Calculations on hydroxylated monoclinic HfO2(-111), with 2.3 terminal OH and 2.3 bridging OH per nm², after replacing 0.8 OH per nm² by Br (1.31 nm² cell) with r2SCAN+rVV10 yield a shift of the vacuum level from the unmodified surface (against the potential deep in the slab) of -0.13 eV. Calculations on Si(100)-(2×1), with one H on each dimer atom, after replacing 1.7 H per nm² by F (1.18 nm² cell) with HSE06//r2SCAN+rVV10 (remark: r2SCAN+rVV10 missed its lab check on level shifts) yield a shift of the vacuum level from the unmodified surface (against the potential deep in the slab) of 0.41 eV. Calculations on Si0.5Ge0.5(100)-(2×1), with one H on each dimer atom, after replacing 6.5 H per nm² by F (1.23 nm² cell) with r2SCAN+rVV10 (remark: a rebuilt layer, which a real surface needn't reach; one random arrangement of the alloy; this method missed its lab check on level shifts) yield a shift of the vacuum level from the unmodified surface (against the potential deep in the slab) of 1.09 eV. Calculations on a rearranged form of fluorinated β-Ga2O3(010), with terminal F and bridging F, after replacing 4.4 O per nm² by 2 F each (1.37 nm² surface cell) with rev-vdW-DF2//r2SCAN+rVV10 (remark: a rebuilt layer, which a real surface needn't reach) yield a shift of the vacuum level from the unmodified surface (against the potential deep in the slab) of 0.21 eV. Calculations on the siloxane-bridged (0001) surface of α-quartz SiO2, initially bare, after substitution of 2 Cl for each of 7.0 O atoms per nm² (1.44 nm² surface cell) with HSE06//r2SCAN+rVV10 (remark: a rebuilt layer, which a real surface needn't reach) yield a shift of the vacuum level from the unmodified surface (against the potential deep in the slab) of 0.18 eV. With HSE06//r2SCAN+rVV10, we obtain for AlN(10-10), with one OH on each top Al and one H on each top N, after adsorbing 1.1 HCl per nm² (0.93 nm² surface cell) (remark: the starting surface has a lower form) a shift of the vacuum level from the unmodified surface (against the potential deep in the slab) of 0.37 eV. With RPBE//r2SCAN+rVV10, we obtain for the pristine monoclinic ZrO2(-111) slab after swapping 1.5 O atoms per nm² for 2 Br atoms each (1.33 nm² surface cell) a shift of the vacuum level from the unmodified surface (against the potential deep in the slab) of 0.77 eV. With r2SCAN+rVV10, we obtain for ML-MoS2 with a substitutional O density of 5.7 nm⁻² on S sites (1.40 nm² surface cell) a shift of the vacuum level from the unmodified surface (against the potential deep in the slab) of 0.64 eV. With rev-vdW-DF2//r2SCAN+rVV10, we obtain for the initially clean α-Al2O3(0001) surface with 0.7 O atoms per nm² each replaced by 2 Cl (1.37 nm² surface cell) a shift of the vacuum level from the unmodified surface (against the potential deep in the slab) of 1.21 eV. Calculations on initially bare bixbyite In2O3(111), after adsorbing 0.6 HCl per nm² (1.78 nm² cell) with RPBE//r2SCAN+rVV10 yield a shift of the vacuum level from the unmodified surface (against the potential deep in the slab) of -0.01 eV. Calculations on the (0001) surface of β-Si3N4 at initial F and NH coverages of 6.0 and 6.0 nm⁻², respectively, after substitution of 3 F for each of 2.7 N atoms per nm² (1.50 nm² surface cell) with HSE06//r2SCAN+rVV10 (remark: a rebuilt layer, which a real surface needn't reach; this coverage is unstable against its neighbours, or a lower structure was missed) yield a shift of the vacuum level from the unmodified surface (against the potential deep in the slab) of 0.77 eV. Calculations on fluorinated wurtzite-type ZnO(0001) terminated by 5.6 bridge-bonded F per nm², following 1:2 O-to-F exchange of 1.8 O per nm² (1.08 nm² surface cell) with r2SCAN+rVV10 (remark: a rebuilt layer, which a real surface needn't reach; the polar slab has an unscreened field) yield a shift of the vacuum level from the unmodified surface (against the potential deep in the slab) of 0.35 eV. Calculations on an otherwise bare anatase TiO2(101) slab carrying 0.9 adsorbed HF per nm² (1.16 nm² surface cell) with RPBE//r2SCAN+rVV10 yield a shift of the vacuum level from the unmodified surface (against the potential deep in the slab) of 0.10 eV. With rev-vdW-DF2//r2SCAN+rVV10, we obtain for Br/Ge(100), coverage 4.7 Br nm⁻², adsorbed on the clean p(2×2) buckled-dimer reconstruction (1.28 nm² surface cell) (remark: r2SCAN+rVV10 missed its lab check on level shifts) a shift of the vacuum level from the unmodified surface (against the potential deep in the slab) of 1.01 eV. Calculations on hydroxylated bixbyite Y2O3(111) (3.1 bridging OH nm⁻²) after exchange of 1.0 OH nm⁻² for Cl (1.94 nm² surface cell) with HSE06//r2SCAN+rVV10 yield a shift of the vacuum level from the unmodified surface (against the potential deep in the slab) of 0.70 eV. With rev-vdW-DF2//r2SCAN+rVV10, we obtain for hydroxylated hexagonal La2O3(0001) (rearranged, surface OH) with 3.3 HCl/nm² adsorbed (1.20 nm² surface cell) (remark: a rebuilt layer, which a real surface needn't reach) a shift of the vacuum level from the unmodified surface (against the potential deep in the slab) of 2.17 eV. Calculations on the fluorinated (110) surface of rutile SnO2, with initial terminal and bridging F coverages of 4.7 and 4.7 nm⁻², respectively, after substituting 2 F for each of 0.8 O per nm² (1.29 nm² surface cell) with HSE06//r2SCAN+rVV10 (remark: a rebuilt layer, which a real surface needn't reach; sensitive to the slab's thickness) yield a shift of the vacuum level from the unmodified surface (against the potential deep in the slab) of -0.29 eV. With rev-vdW-DF2//r2SCAN+rVV10, we obtain for initially bare a-InGaZnO4 after replacement of 6.0 O/nm² with F (2 F per O replaced) (1.16 nm² surface cell) (remark: one patch of a glass that a learned potential made) a shift of the vacuum level from the unmodified surface (against the potential deep in the slab) of 0.33 eV.